Q: What does DFT-r2SCAN give for the (310) surface of LaFeO3 (Cmcm)?
A: The IP is 4.50 eV.

Q: What does DFT-r2SCAN give for c-In2O3 (no spin)?
A: The calculated smallest direct gap is 1.66 eV.
In experiments on In2O3 (cubic, Ia-3), the band gap is 2.8 eV (direct).

Task: estimate the DFT-r2SCAN result for KAu3GeS4 (C2/c).
Answer: volume per atom 26.7 A^3/atom

Task: estimate the DFT-r2SCAN result for Nb3In6Si (P2/m).
Answer: volume per atom 21.2 A^3/atom

Task: estimate the DFT-r2SCAN result for Sr2Ru2O7(331) surface (Fd-3m).
Answer: specific surface energy 1.06 J/m^2

Q: What does DFT-r2SCAN give for YGePo (P-3m1)?
A: The ΔHf is -0.82 eV per atom.

Task: estimate the DFT-r2SCAN result for Ba2OI2 (Ibam).
Answer: G 10 GPa and elastic modulus (E) 26 GPa

Task: estimate the r2SCAN+rVV10 result for Zr2SnO6 (Pc).
Answer: density 6.24 g/cm3, ΔE vs. competing phases 36 meV per atom and crystal binding energy relative to isolated atoms 6.76 eV per atom

Q: What does DFT-PBEsol give for FeNiSi (Pnma)?
A: The ΔHf is -0.48 eV per atom.

Q: What does r2SCAN+rVV10 give for PtV2Te3 (R-3c)?
A: The maximum local magnetic moment is 2.45 Bohr magnetons, the Js is 0.00 T, the magnitude of the spin polarization at the Fermi level is 0.00 % and the ferromagnetic stabilization energy relative to the lowest competing magnetic order is -63 meV per magnetic atom.

Task: estimate the PET-MAD, harmonic, on a structure that the potential relaxed and DFT didn't result for Ca3Ti3Cu4 (Pmmn).
Answer: lowest Γ-point optical phonon frequency from a machine-learned potential (negative if imaginary) 7 cm^-1, MLIP highest zone-center phonon frequency without the non-analytical correction 289 cm^-1, lowest vibrational wavenumber among modes that double the unit cell (machine-learned force field, negative when imaginary) 4 cm^-1, imaginary soft-mode frequency from an ML potential (most negative value, 0 if none) 0 cm^-1, upper limit of the phonon spectrum predicted by an ML potential 289 cm^-1 and first moment of the normalised phonon DOS from a machine-learned potential 150 cm^-1

Task: estimate the DFT-r2SCAN result for Ta3Pt4C (P4mm).
Answer: net magnetization 0.00 μ_B/atom